DFT results

Calculations on bis(cyclopentadienyl)dihydridomolybdenum adsorbed on bare molybdenum(110) (1.12 nm² cell) with r2SCAN+rVV10 (remark: the adsorbed molecule has a nearly broken bond) yield a d_min(Mo_mol–Mo_surf) of 2.64 Å.